r2SCAN gives C2 Nb1 Sc1 (space group I4₁/amd) (slab: large) (remark: −0.28 eV on another face) a difference in adsorption energies (H minus Cl) at the r²SCAN level of 0.58 eV.